{"formula": "initially bare monoclinic HfO2(-111), then modified (added HF: 0.8 per nm²)", "case": "recoil ejection of HfF from the surface, kick along the outward normal to the group HfF as a whole with ligands that it shared with its neighbours, which has 6 Hf-O and 1 F-Hf bonds to the surface and whose Hf lies 1.71 Å below the highest atom, 1.31 nm² cell at 0 K, one trajectory after a recoil of 16.88 eV, the departing fragment being the kicked atoms with any ligands that hung on them, less any that have broken away", "xc": "r2SCAN molecular dynamics", "remark": "may be off, as the trajectory didn't conserve energy well", "restoring force on the departing fragment at 162.01 fs [eV/Å]": 2.14, "restoring force on the departing fragment at 229.96 fs [eV/Å]": 1.64, "restoring force on the departing fragment at 333.13 fs [eV/Å]": 0.66}